MoFeGa [No. 44], ++− spin pattern by r2SCAN (remark: doubtful: it relaxed to a cell whose proportions differ from the given one's by over 8%) -> volume 13.7 Å³/atom
Si2Te3 [P-31m] by LAK -> reflectance at 589 nm 40.15 %, refractive index at 589 nm 4.175, extinction coefficient at 589 nm 1.061, refractive index at 193 nm 1.342, extinction coefficient at 193 nm 2.509
CSe2 [No. 136] by HLE17 -> mean electron mass 1.58 m_e
Cs2Ba2PAs [P4mm] by LDA -> energy of formation -0.88 eV/atom
V4Pt5Pd [P4/mmm] by r2SCAN+SOC -> density of states within about 0.2 eV of the Fermi level 0.680 states/eV per atom
NpAu2Ge2 [I4/mmm] by HSE06 (remark: not the ground state) -> net moment 0.82 μB/atom
PbSi4O9 [No. 5] by r2SCAN+rVV10 (remark: doubtful) -> mean electron mass 1.32 m_e
Ba4TiRu3O12 [No. 166], P = 5 GPa by r2SCAN -> volume 13.0 Å³/atom